Crystal & Symmetry & System & Method & Remark & Result \\
\hline
calcium hexafluorotitanate & Fm-3m & lattice fixed to that of CaWF6 & HSE06+BSE & - & binding energy of the lowest Q = 0 exciton 3.869 eV; lowest dipole-allowed exciton energy 4.203 eV; 589 nm refractive index with excitonic contributions included 1.559 \\
B19 TiAu & Pmma & at 10 GPa & PBEsol+DMFT & - & largest local d moment surviving at long times in the paramagnet 0.424 Bohr magnetons; largest unscreened (instantaneous) d-shell local moment 1.711 Bohr magnetons; QP mass enhancement 1.461 \\
oxammite (C2H10N2O5) & - & at 8 gigapascals & HSE06+D3(BJ) & doubtful & hole effective mass (harmonic mean over directions) 2.955 m_0 \\
lithium aluminum selenide & I-42d & uniaxial [100] strain of -2.4% & SCAN & - & hole effective mass (harmonic mean over directions) 0.631 m_0 \\